r2SCAN predicts that Zr<sub>2</sub>Co<sub>3</sub>Ge<sub>4</sub> [No. 64] has a D<sub>calc</sub> of 8.28 g/cc, an E<sub>hull</sub> (compound itself excluded from the hull) of 20 meV per atom, a cohesion energy of 5.04 eV per atom and a DOS at the Fermi level of 0.54 per eV per atom.

r2SCAN gives the (112) surface of Mg2MnGa3 [Cmcm] a surface energy per unit area of 0.93 J/m2.

BEEF-vdW, on RPBE's structures predicts that the (001) facet of Fe<sub>7</sub>Co<sub>4</sub>Ga [No. 2] has an E<sub>ads</sub>(H) from BEEF-vdW of -0.47 eV, an E<sub>ads</sub>(Cl) from BEEF-vdW of -1.54 eV and a BEEF-vdW adsorption energy difference (H minus Cl) of 1.08 eV.

r2SCAN+rVV10 gives Ca<sub>2</sub>CdSe<sub>3</sub> [No. 15] a net spin moment of 0.00 μB per atom.

r2SCANh predicts that CaHg<sub>7</sub>Zn<sub>24</sub>S<sub>32</sub> [No. 8] has a computed E<sub>g</sub> of 2.49 eV.

r2SCAN gives AgB3O5 [Pna21] a D<sub>calc</sub> of 4.39 g/cc, an E<sub>hull</sub> (compound itself excluded from the hull) of 7 meV per atom and a cohesion energy of 6.14 eV per atom.

the study of adsorption in BEEF-vdW (on RPBE's structures) gives the (111) facet of Cu<sub>3</sub>SbS<sub>4</sub> [No. 215] a standard deviation of the hydrogen adsorption energy over the BEEF-vdW ensemble of 0.12 eV.

r2SCAN gives the (101) facet of Co2Si-type Pd<sub>2</sub>Sn a surface energy per unit area of 1.15 J/m2.

r2SCAN predicts that the (011) facet of SrLaZnRuO<sub>6</sub> [No. 4] (remark: may be polar) has a surface energy per unit area of 1.41 J/m2.

r2SCAN predicts that La<sub>9</sub>Rh<sub>20</sub>Si<sub>20</sub> [No. 83] (NM calculation) has a volume per atom of 17.8 Å³ per atom.

r2SCAN predicts that η-AuSn<sub>4</sub> [No. 68] has an incompressibility of 61 GPa.

r2SCAN predicts that K<sub>3</sub>MnCrO<sub>8</sub> [No. 160] has a D<sub>calc</sub> of 2.89 g/cc, an E<sub>hull</sub> (compound itself excluded from the hull) of 8 meV per atom and a cohesion energy of 4.34 eV per atom.